Crystal	Symmetry	Theory	Remark	Result
Ba₂AuZn₇	P4̄m2	r2SCAN meta-GGA	metallic, and in good metals electrons carry most of the heat	B/G ratio 4.96; longitudinal sound velocity v_L 2.90 km/s; shear-wave speed c_s 1.16 km/s; average acoustic velocity 1.31 km/s; T_D 139 K; minimum lattice thermal conductivity κ_min 0.37 W m-1 K-1
Ti₂FeIr₂CuAl₂	P4̄m2	r2SCAN meta-GGA	-	volume scaling exponent of the magnetic moment 4.43; bulk modulus of elasticity 185 GPa
Y2Ir3CuSi4	P-4m2	r2SCAN meta-GGA	-	intraband plasma frequency 4.38 eV; Fermi-surface rms average of v_F 5.28 ×10⁵ m/s; product of electrical resistivity ρ and carrier mean free path λ 14.4 ×10⁻¹⁶ Ω m²; smallest principal plasma frequency 2.59 eV; plasma frequency along the direction where it is highest 5.04 eV; ρλ product along the best axis 10.9 ×10⁻¹⁶ Ω m²
Pt6Ga8Ge	R-3	r2SCAN meta-GGA	-	DOS at the Fermi level (SOC included) 0.19 per eV per atom
YBi₂TaO₇	Imma	r2SCAN meta-GGA	-	m_h* (∥ a) 1.9 mₑ; effective hole mass parallel to b 14 mₑ; m*_h,∥c 38 mₑ
Au₂AgAl	Imm2	r2SCAN meta-GGA	-	intraband plasma frequency 6.53 eV; Fermi-surface rms average of v_F 11.0 ×10⁵ m/s; product of electrical resistivity ρ and carrier mean free path λ 13.3 ×10⁻¹⁶ Ω m²; smallest principal plasma frequency 5.41 eV; plasma frequency along the direction where it is highest 7.16 eV; ρλ product along the best axis 11.4 ×10⁻¹⁶ Ω m²
LiInSnSe₄	I4̄	r2SCAN+rVV10	-	energy above the convex hull 30 meV atom⁻¹; cohesive energy E_c 3.40 eV atom⁻¹; theoretical density 4.75 g/cm^3; formation energy with SOC -0.746 eV atom⁻¹
LaYSc₂S₄	P2/m	r2SCAN meta-GGA	-	luminous transmittance of a 10 nm thick film 76 %; spectral width of the indefinite-permittivity range 0.00 eV; average interband ε₂ between 800 and 2500 nm 6.7